Computed values

Fe2Co2PtNi in No. 164, (10-10) surface, 3.5 Å thin film; BEEF-vdW; work function Φ 4.33 eV
Hf4Zr2CN5 in C2/m, (010) surface, 9.6 Å film; PBEsol; work function Φ 3.10 eV
Y5CN4 in No. 166, (11-20) surface, 6.9 Å thin film; PBEsol; work function Φ 2.76 eV
Mg3Y3Rh2Zn in No. 189, (10-10) surface, 6.4 Å thin film; HSE06; work function Φ 3.16 eV
TiPdSi in No. 62, (010) surface, 3.7 Å thin film; HSE06; work function Φ 4.56 eV
LaRh2SbAs in No. 129, (100) surface, 8.8 Å thin film; LDA; work function Φ 4.24 eV
BaRh2In in No. 166, (11-20) surface, 9.2 Å thin film; r²SCAN; work function Φ 3.30 eV
hcp Ni in P63/mmc, (11-20) surface, 7.3 Å film; PBEsol; work function Φ 4.59 eV; vs measured: Ni (Fm-3m): work function = 4.96 eV (average value)
Ba2Ag in No. 164, (10-10) surface, 8.2 Å thin film; TM; work function Φ 2.31 eV
Ni2Cu2Al3 in No. 160, (11-20) surface, 6.7 Å thin film; r²SCAN; work function Φ 4.33 eV
Au2AgInSb in No. 156, (11-20) surface, 6.4 Å thin film; PBEsol; work function Φ 4.57 eV
NbIrB3 in No. 63, (001) surface, 4.7 Å thin film; PBEsol; work function Φ 5.16 eV